bare GaN(10-10) with an in-plane strain of +3.0%, neutral O atom on N's site, lateral cell area of 1.40 nm² by RPBE//r2SCAN+rVV10 (remark: r2SCAN+rVV10 missed its lab check; includes a rearrangement of the surface; may include the trapping of the dopant's carrier) -> fourth-layer segregation energy, referenced to the sixth layer, negative if favourable 0.05 eV